DFT results

r2SCAN ΔSCF on r2SCAN+rVV10 geometries predicts that a surface O atom (bonded to 3 La, and to Al of the adsorbate; 0.8 Å below the adsorbate-free surface's top heavy atom) beside the adsorbed product of the step O-AlMe2* + H2O → O-AlMe(OH)* + CH4 (earlier: AlMe3 monomer binds at O-H and loses Me as CH4) on hydroxyl-terminated hexagonal La2O3(0001) with a surface OH density of 10.0 nm⁻² (surface concentration Γ = 0.83 nm⁻²) (remark: its lab check passed, but had no case like this; one of several forms of this termination; the surface is metastable, as it has a lower form; the substrate's O line converged slowly; the product may have lower forms) has an initial-state contribution to the O 1s core-level shift relative to the substrate peak of 0.13 eV.
r2SCAN ΔSCF on r2SCAN+rVV10 geometries predicts that an O atom (bonded to Ru, and to Ti of the surface; one of 2 alike) of intact adsorbed RuO4 on chlorinated rutile TiO2(110), with 2.6 terminal Cl and 2.6 bridging Cl per nm² (surface concentration Γ = 0.87 nm⁻²) (remark: its lab check passed, but had no case like this) has an initial-state contribution to the O 1s core-level shift relative to the substrate peak of 2.14 eV.
r2SCAN ΔSCF on r2SCAN+rVV10 geometries gives an O atom (bonded to C) of intact adsorbed tricarbonyl(1,3-cyclohexadiene)ruthenium on pristine tungsten (110) substrate (surface concentration Γ = 0.88 nm⁻²) (remark: not checked against measurements; partly dissociated, with a bond stretched by over 18%) an initial-state part of the O 1s shift (relative to O bonded to C in gaseous Ru(chd)(CO)3, after adding the adsorbate-free surface's work function) of 0.39 eV.
r2SCAN ΔSCF on r2SCAN+rVV10 geometries predicts that an O atom (bonded to H and O, and to Ga of the surface) of intact adsorbed H2O2 on pristine GaAs(110) (surface concentration Γ = 0.74 nm⁻²) (remark: not checked against measurements; at best metastable, as a reacted form is lower) has an initial-state term of the O 1s core-level binding-energy shift relative to O with H and O neighbours in gaseous H2O2 of 1.65 eV.
r2SCAN ΔSCF on r2SCAN+rVV10 geometries predicts that an O atom (in ClMoO2; bonded to Mo, and to In of the surface; one of 2 alike) of the adsorbed product of the step MoO2Cl2 → MoO2Cl* + Cl* on pristine InAs(110) (surface concentration Γ = 0.64 nm⁻²) (remark: not checked against measurements; the product may have lower forms) has an initial-state component of the O 1s binding energy shift with respect to O bound to Mo in gaseous MoO2Cl2 of -0.08 eV.
r2SCAN ΔSCF on r2SCAN+rVV10 geometries predicts that an O atom (in C9H17N2O3Zr; bonded to O and C; accepting an H bond from O) of the adsorbed product of the step O-Zr(C5H5)(NMe2)2* + O3 → O-Zr(C5H5)(NMe2)(NMeCH2-OOOH)* (earlier: ZrCp(NMe2)3 binds at O-H and loses NMe2 as HNMe2) on α-cristobalite SiO2(101) with 4.9 single silanols per nm² (coverage 0.61 per nm²) (remark: its lab check passed, but had no case like this; the product may have lower forms) has an initial-state contribution to the O 1s core-level shift relative to the substrate peak of 1.96 eV.
PBEsol ΔSCF on HSE06 geometries gives an O atom (bonded to 2 Si at 1.67 to 1.68 Å with an angle of 139°; 1.7 Å from the defect's centre; at the interface) at a Si dangling bond (backed by two Si and one O) (charge 0; spin moment 1 μB; 0.7 Å into the Si from the interface) in a stack of Si(001)–HfSiO4 interface (remark: atoms' shifts narrowly missed their lab check; one small model of the interface) an O 1s core-level shift in the initial-state approximation, with respect to the same atom in the absence of the defect of 0.05 eV and a core-hole screening contribution to the O 1s shift with respect to the same atom in the absence of the defect of -0.14 eV.
r2SCAN ΔSCF on r2SCAN+rVV10 geometries gives an O atom (bonded to C) of intact adsorbed CO on bare, unpassivated (-111) surface of the monoclinic polymorph of ZrO2 (surface concentration Γ = 0.75 nm⁻²) (remark: not checked against measurements) an initial-state component of the O 1s binding energy shift with respect to O bound to C in gaseous CO of 0.77 eV.